{"formula": "C₅H₁₀Cl₂CuN₄", "sg": "No. 2", "xc": "r2SCAN+rVV10", "calculated electronic band gap [eV]": 1.30}
{"formula": "vanadium oxide (VO₂)", "sg": "No. 12", "expt.": "VO2 (P21/c): refractive index 2.51 (at 630 nm)", "xc": "r2SCAN+U shifted to the HSE06 gap", "index of refraction at 589 nm along a principal axis tilted 12° from a": 2.39, "b-axis refractive index at 589 nm": 2.55, "index of refraction at 589 nm for light polarized 32° from the c-axis": 3.05}
{"formula": "L12 Rh₃Ta", "sg": "No. 221", "xc": "r2SCAN", "incompressibility [GPa]": 287}
{"formula": "B33 HfNi", "sg": "Cmcm", "xc": "r2SCAN", "unscreened Drude ħω_p [eV]": 3.88, "smallest principal value of unscreened ħω_p [eV]": 3.56, "position of the lowest plasmon resonance [eV]": 15.93, "localized surface plasmon resonance quality factor −ε1/ε2 at 633 nm": 0.05, "total solar absorptance of an opaque surface [%]": 41, "luminous transmittance T_lum for a 10 nm thin film [%]": 24}